We ran HSE03+SOC on Ca2PdPtAu2Al4 in Amm2 and found that its calculated electronic band gap is 0.00 eV. When barium manganese tungstate in I4/mmm is calculated with DFT-HSE06 (remark: not the ground state), the calculated electronic band gap is 2.05 eV. We ran DFT (LDA) on TiMn2Te6 in C2/m and found that its calculated electronic band gap is 0.00 eV. When CN in P6_3mc is calculated with DFT-r2SCAN, the calculated electronic band gap is 0.00 eV. We ran HSE06+D3 on CI4 in I-42m (-0.8% uniaxial strain along [110]) and found that its calculated electronic band gap is 2.18 eV. We ran TASK on SrHgS2O8 in R-3 and found that its calculated electronic band gap is 4.38 eV. We ran rSCAN on CrGaB2O6 in R-3 (+0.75% uniaxial strain along [0001]) and found that its calculated electronic band gap is 3.16 eV. We ran TPSS on CdAl2SiO6 in R3 and found that its calculated electronic band gap is 3.68 eV. We ran DFT-PBEsol on Hf4FeZn3 in P4/mmm (antiferromagnetic order between adjacent (110) planes) and found that its calculated electronic band gap is 0.00 eV. When Hf2TaS2Se4 in P3m1 (-1.6% uniaxial strain along [0001]) is calculated with DFT-HSE06, the calculated electronic band gap is 0.00 eV. We ran HSE06+D3 on C6H4F4I2N2 in P-1 and found that its calculated electronic band gap is 4.57 eV. When Ga4Y3N7 in R3m is calculated with HSEsol, the calculated electronic band gap is 1.59 eV.